Computed values

We ran r2SCAN+rVV10 on polar o-Hf0.5Zr0.5O2 with 6.25% of the cations replaced by Ge ((111) film at +1% biaxial strain, one quasi-random Hf15Zr15Ge2O64 cell, uniform polarization reversal through the tetragonal structure) (remark: this method missed its lab check; the tetragonal structure is distorted; real films switch at far lower fields) and found that its intrinsic coercive field from the path's steepest slope (forward) is 8.5 MV/cm and its intrinsic coercive field from the path's steepest slope (backward) is 8.4 MV/cm.
When La-substituted polar orthorhombic Hf0.5Zr0.5O2 with La on 6.25% of cation sites and 1.56% of the O sites vacant to compensate it (stress-free, one quasi-random Hf15Zr15La2O63 cell, uniform polarization reversal through the tetragonal structure) is calculated with r2SCAN+rVV10 (remark: this method missed its lab check; the tetragonal structure is distorted; real films switch at far lower fields), the intrinsic coercive field from the path's steepest slope (forward) is 18.6 MV/cm and the intrinsic coercive field from the path's steepest slope (backward) is 7.2 MV/cm.
When polar o-HfO2 with 6.25% of the cations replaced by Ce ((111) film at 0% biaxial strain, one quasi-random Hf30Ce2O64 cell, uniform polarization reversal through the tetragonal structure) is calculated with r2SCAN (remark: the same calculation in r2SCAN+rVV10 missed its lab check; real films switch at far lower fields), the intrinsic coercive field from the path's steepest slope (forward) is 16.6 MV/cm and the intrinsic coercive field from the path's steepest slope (backward) is 16.4 MV/cm.
We ran r2SCAN on Cd-substituted polar orthorhombic ZrO2 with Cd on 3.12% of cation sites and 1.56% of the O sites vacant to compensate it (stress-free, one quasi-random Zr31CdO63 cell, uniform polarization reversal through the tetragonal structure) (remark: the same calculation in r2SCAN+rVV10 missed its lab check; real films switch at far lower fields) and found that its intrinsic coercive field from the path's steepest slope (forward) is 8.4 MV/cm and its intrinsic coercive field from the path's steepest slope (backward) is 6.5 MV/cm.
We ran PBEsol on Li-Zr co-doped wurtzite GaN with 4.17% Li and 8.33% Zr on the cation sites (stress-free, one quasi-random Ga42Zr4Li2N48 cell, uniform polarization reversal through the layered hexagonal structure) (remark: the same calculation in r2SCAN+rVV10 missed its lab check; real films switch at far lower fields) and found that its intrinsic coercive field from the path's steepest slope (forward) is 30.1 MV/cm and its intrinsic coercive field from the path's steepest slope (backward) is 28.9 MV/cm.
We ran LDA on wurtzite AlN with 16.7% In on the cation sublattice ((0001) film at -1% biaxial strain, one quasi-random Al40In8N48 cell, uniform polarization reversal through the layered hexagonal structure) (remark: the same calculation in r2SCAN+rVV10 missed its lab check; real films switch at far lower fields) and found that its intrinsic coercive field from the path's steepest slope (forward) is 44.8 MV/cm and its intrinsic coercive field from the path's steepest slope (backward) is 44.6 MV/cm.
We ran PBEsol on Gd-substituted polar orthorhombic Hf0.5Zr0.5O2 with Gd on 6.25% of cation sites and 1.56% of the O sites vacant to compensate it ((111) film at +2% biaxial strain, one quasi-random Hf15Zr15Gd2O63 cell, uniform polarization reversal with oxygen crossing the cation planes, through Pbcm) (remark: the same calculation in r2SCAN+rVV10 missed its lab check; real films switch at far lower fields) and found that its intrinsic coercive field from the path's steepest slope (forward) is 18.6 MV/cm and its intrinsic coercive field from the path's steepest slope (backward) is 17.3 MV/cm.
When polar orthorhombic (Pca21) Hf0.5Zr0.5O2 with Gd on 12.5% of the cation sites and Nb on 12.5% of the cation sites (stress-free, one quasi-random Hf12Zr12Gd4Nb4O64 cell, uniform polarization reversal with the polar and spacer layers swapping roles) is calculated with PBEsol (remark: the same calculation in r2SCAN+rVV10 missed its lab check; real films switch at far lower fields), the intrinsic coercive field from the path's steepest slope (forward) is 7.4 MV/cm and the intrinsic coercive field from the path's steepest slope (backward) is 10.6 MV/cm.
When polar orthorhombic (Pca21) HfO2 ((101) film at +1% biaxial strain, uniform polarization reversal with the polar and spacer layers swapping roles) is calculated with r2SCAN (remark: the same calculation in r2SCAN+rVV10 missed its lab check; real films switch at far lower fields), the intrinsic coercive field from the path's steepest slope (forward) is 14.3 MV/cm and the intrinsic coercive field from the path's steepest slope (backward) is 14.1 MV/cm.
We ran LDA on Sc-doped wurtzite GaN with Sc on 16.7% of cation sites, filling adjacent (0001) planes one after another (stress-free, Ga40Sc8N48 cell, uniform polarization reversal through the layered hexagonal structure) (remark: the same calculation in r2SCAN+rVV10 missed its lab check; real films switch at far lower fields) and found that its intrinsic coercive field from the path's steepest slope (forward) is 37.0 MV/cm and its intrinsic coercive field from the path's steepest slope (backward) is 37.0 MV/cm.
We ran r2SCAN+rVV10 on polar o-HfO2 with 6.25% of the cations replaced by Ti ((111) film at +1% biaxial strain, one quasi-random Hf30Ti2O64 cell, uniform polarization reversal through the tetragonal structure) (remark: this method missed its lab check; the tetragonal structure is distorted; real films switch at far lower fields) and found that its intrinsic coercive field from the path's steepest slope (forward) is 14.1 MV/cm and its intrinsic coercive field from the path's steepest slope (backward) is 20.6 MV/cm.
When polar orthorhombic (Pca21) ZrO2 with Lu on 3.12% of the cation sites and Nb on 3.12% of the cation sites (stress-free, one quasi-random Zr30LuNbO64 cell, uniform polarization reversal through the tetragonal structure) is calculated with r2SCAN (remark: the same calculation in r2SCAN+rVV10 missed its lab check; real films switch at far lower fields), the intrinsic coercive field from the path's steepest slope (forward) is 9.9 MV/cm and the intrinsic coercive field from the path's steepest slope (backward) is 9.7 MV/cm.
We ran r2SCAN+rVV10 on polar orthorhombic (Pca21) HfO2 with Sc on 3.12% of the cation sites and Nb on 3.12% of the cation sites (stress-free, one quasi-random Hf30ScNbO64 cell, uniform polarization reversal through the tetragonal structure) (remark: this method missed its lab check; real films switch at far lower fields) and found that its intrinsic coercive field from the path's steepest slope (forward) is 18.7 MV/cm and its intrinsic coercive field from the path's steepest slope (backward) is 18.6 MV/cm.
When polar orthorhombic Hf0.5Zr0.5O2 containing Sn on 6.25% of cation sites and uncompensated V_O on 1.56% of O sites (stress-free, one quasi-random Hf15Zr15Sn2O63 cell, uniform polarization reversal with oxygen crossing the cation planes, through Pbcm) is calculated with r2SCAN (remark: the same calculation in r2SCAN+rVV10 missed its lab check; real films switch at far lower fields), the intrinsic coercive field from the path's steepest slope (forward) is 14.9 MV/cm and the intrinsic coercive field from the path's steepest slope (backward) is 15.6 MV/cm.
When polar orthorhombic (Pca21) ZrO2 with In on 3.12% of the cation sites and Nb on 3.12% of the cation sites (stress-free, one quasi-random Zr30InNbO64 cell, uniform polarization reversal with oxygen crossing the cation planes, through Pbcm) is calculated with r2SCAN+rVV10 (remark: this method missed its lab check; real films switch at far lower fields), the intrinsic coercive field from the path's steepest slope (forward) is 13.6 MV/cm and the intrinsic coercive field from the path's steepest slope (backward) is 13.6 MV/cm.
When polar orthorhombic (Pca21) Hf0.5Zr0.5O2 with Ga on 6.25% of the cation sites and Ta on 6.25% of the cation sites (stress-free, one quasi-random Hf14Zr14Ga2Ta2O64 cell, uniform polarization reversal with oxygen crossing the cation planes, through Pbcm) is calculated with PBEsol (remark: the same calculation in r2SCAN+rVV10 missed its lab check; real films switch at far lower fields), the intrinsic coercive field from the path's steepest slope (forward) is 14.6 MV/cm and the intrinsic coercive field from the path's steepest slope (backward) is 13.5 MV/cm.
We ran PBEsol on wurtzite AlN with Gd on 16.7% of the cation sites ((0001) film at -1% biaxial strain, one quasi-random Al40Gd8N48 cell, uniform polarization reversal through the layered hexagonal structure) (remark: the same calculation in r2SCAN+rVV10 missed its lab check; real films switch at far lower fields) and found that its intrinsic coercive field from the path's steepest slope (forward) is 37.3 MV/cm and its intrinsic coercive field from the path's steepest slope (backward) is 36.4 MV/cm.
We ran r2SCAN+rVV10 on Fe-substituted polar orthorhombic HfO2 with Fe on 18.8% of cation sites and 4.69% of the O sites vacant to compensate it (stress-free, one quasi-random Hf26Fe6O61 cell, uniform polarization reversal with the polar and spacer layers swapping roles) (remark: this method missed its lab check; an electronic state is unsure; real films switch at far lower fields) and found that its intrinsic coercive field from the path's steepest slope (forward) is 7.9 MV/cm and its intrinsic coercive field from the path's steepest slope (backward) is 5.5 MV/cm.
We ran r2SCAN+rVV10 on Sr-Zr co-doped wurtzite GaN with 8.33% Sr and 8.33% Zr on the cation sites (stress-free, one quasi-random Ga40Sr4Zr4N48 cell, uniform polarization reversal through the layered hexagonal structure) (remark: this method missed its lab check; real films switch at far lower fields) and found that its intrinsic coercive field from the path's steepest slope (forward) is 33.9 MV/cm and its intrinsic coercive field from the path's steepest slope (backward) is 30.4 MV/cm.
We ran r2SCAN+rVV10 on polar o-Hf0.5Zr0.5O2 with 6.25% of the cations replaced by Ce ((111) film at +2% biaxial strain, one quasi-random Hf15Zr15Ce2O64 cell, uniform polarization reversal with oxygen crossing the cation planes, through Pbcm) (remark: this method missed its lab check; real films switch at far lower fields) and found that its intrinsic coercive field from the path's steepest slope (forward) is 15.5 MV/cm and its intrinsic coercive field from the path's steepest slope (backward) is 15.9 MV/cm.
We ran PBEsol on polar o-ZrO2 with 25% of the cations replaced by Sn (stress-free, one quasi-random Zr24Sn8O64 cell, uniform polarization reversal with the polar and spacer layers swapping roles) (remark: the same calculation in r2SCAN+rVV10 missed its lab check; real films switch at far lower fields) and found that its intrinsic coercive field from the path's steepest slope (forward) is 4.9 MV/cm and its intrinsic coercive field from the path's steepest slope (backward) is 6.1 MV/cm.
We ran PBEsol on the polar Pca2₁ phase of HfO2 with 3.12 cat.% Al and F on 1.56% of anion sites (stress-free, one quasi-random Hf31AlO63F cell, uniform polarization reversal with the polar and spacer layers swapping roles) (remark: the same calculation in r2SCAN+rVV10 missed its lab check; real films switch at far lower fields) and found that its intrinsic coercive field from the path's steepest slope (forward) is 14.7 MV/cm and its intrinsic coercive field from the path's steepest slope (backward) is 12.7 MV/cm.
We ran PBEsol on polar orthorhombic (Pca21) ZrO2 with Sc on 3.12% of the cation sites and Ta on 3.12% of the cation sites (stress-free, one quasi-random Zr30ScTaO64 cell, uniform polarization reversal through the tetragonal structure) (remark: the same calculation in r2SCAN+rVV10 missed its lab check; real films switch at far lower fields) and found that its intrinsic coercive field from the path's steepest slope (forward) is 10.8 MV/cm and its intrinsic coercive field from the path's steepest slope (backward) is 10.9 MV/cm.
When polar orthorhombic (Pca21) HfO2 with Ca on 6.25% of the cation sites and compensating vacancies on 3.12% of the O sites (stress-free, one quasi-random Hf30Ca2O62 cell, uniform polarization reversal with the polar and spacer layers swapping roles) is calculated with r2SCAN (remark: the same calculation in r2SCAN+rVV10 missed its lab check; real films switch at far lower fields), the intrinsic coercive field from the path's steepest slope (forward) is 11.1 MV/cm and the intrinsic coercive field from the path's steepest slope (backward) is 6.2 MV/cm.
When polar orthorhombic (Pca21) HfO2 with Al on 3.12% of the cation sites and Ta on 3.12% of the cation sites (stress-free, one quasi-random Hf30AlTaO64 cell, uniform polarization reversal through the tetragonal structure) is calculated with r2SCAN (remark: the same calculation in r2SCAN+rVV10 missed its lab check; the tetragonal structure is distorted; real films switch at far lower fields), the intrinsic coercive field from the path's steepest slope (forward) is 14.6 MV/cm and the intrinsic coercive field from the path's steepest slope (backward) is 15.3 MV/cm.
We ran PBEsol on the polar Pca2₁ phase of Hf0.5Zr0.5O2 with 12.5 cat.% La and F on 6.25% of anion sites (stress-free, one quasi-random Hf14Zr14La4O60F4 cell, uniform polarization reversal with oxygen crossing the cation planes, through Pbcm) (remark: the same calculation in r2SCAN+rVV10 missed its lab check; real films switch at far lower fields) and found that its intrinsic coercive field from the path's steepest slope (forward) is 16.1 MV/cm and its intrinsic coercive field from the path's steepest slope (backward) is 14.8 MV/cm.
When Mg-substituted polar orthorhombic ZrO2 with Mg on 3.12% of cation sites and 1.56% of the O sites vacant to compensate it (stress-free, one quasi-random Zr31MgO63 cell, uniform polarization reversal with oxygen crossing the cation planes, through Pbcm) is calculated with LDA (remark: the same calculation in r2SCAN+rVV10 missed its lab check; real films switch at far lower fields), the intrinsic coercive field from the path's steepest slope (forward) is 14.3 MV/cm and the intrinsic coercive field from the path's steepest slope (backward) is 14.3 MV/cm.
When Gd–Sc co-doped polar o-phase HfO2 (Pca2_1) with Gd on 3.12% and Sc on 3.12% of cation sites, compensated by vacancies on 1.56% of O sites (stress-free, one quasi-random Hf30GdScO63 cell, uniform polarization reversal with oxygen crossing the cation planes, through Pbcm) is calculated with r2SCAN (remark: the same calculation in r2SCAN+rVV10 missed its lab check; real films switch at far lower fields), the intrinsic coercive field from the path's steepest slope (forward) is 18.9 MV/cm and the intrinsic coercive field from the path's steepest slope (backward) is 19.0 MV/cm.
When La–Al co-doped polar o-phase Hf0.5Zr0.5O2 (Pca2_1) with La on 3.12% and Al on 3.12% of cation sites, compensated by vacancies on 1.56% of O sites (stress-free, one quasi-random Hf15Zr15LaAlO63 cell, uniform polarization reversal through the tetragonal structure) is calculated with LDA (remark: the same calculation in r2SCAN+rVV10 missed its lab check; the tetragonal structure is distorted; real films switch at far lower fields), the intrinsic coercive field from the path's steepest slope (forward) is 20.1 MV/cm and the intrinsic coercive field from the path's steepest slope (backward) is 9.1 MV/cm.
When wurtzite AlN with 8.33% In on the cation sublattice ((0001) film at +2% biaxial strain, one quasi-random Al44In4N48 cell, uniform polarization reversal through the layered hexagonal structure) is calculated with r2SCAN (remark: the same calculation in r2SCAN+rVV10 missed its lab check; real films switch at far lower fields), the intrinsic coercive field from the path's steepest slope (forward) is 31.8 MV/cm and the intrinsic coercive field from the path's steepest slope (backward) is 31.8 MV/cm.
We ran r2SCAN on wurtzite GaN with Y on 33.3% of the cation sites ((0001) film at -2% biaxial strain, one quasi-random Ga32Y16N48 cell, uniform polarization reversal through the layered hexagonal structure) (remark: the same calculation in r2SCAN+rVV10 missed its lab check; real films switch at far lower fields) and found that its intrinsic coercive field from the path's steepest slope (forward) is 33.1 MV/cm and its intrinsic coercive field from the path's steepest slope (backward) is 35.6 MV/cm.
When polar orthorhombic (Pca21) ZrO2 with Ga on 3.12% of the cation sites, Sc on 3.12% of the cation sites and compensating vacancies on 1.56% of the O sites (stress-free, one quasi-random Zr30GaScO63 cell, uniform polarization reversal with oxygen crossing the cation planes, through Pbcm) is calculated with r2SCAN (remark: the same calculation in r2SCAN+rVV10 missed its lab check; real films switch at far lower fields), the intrinsic coercive field from the path's steepest slope (forward) is 13.9 MV/cm and the intrinsic coercive field from the path's steepest slope (backward) is 13.7 MV/cm.